| Formula | Space group | Case | Method | Remark | net magnetization [μB/atom] |
|---|---|---|---|---|---|
| orthorhombic Hf6VZn5 | Cmmm | - | DFT (PBEsol) | - | 0.1 |
| orthorhombic InNiO3 | Pnma | - | r2SCAN meta-GGA | doubtful: two programs disagree under PBEsol | 0.2 |
| Mn2ZnC | R3m | (11-20) surface, 5.6 Å film | DFT (PBEsol) | - | 1.0 |
| trigonal NiCu5 | P-3m1 | - | DFT-LDA | - | 0.0 |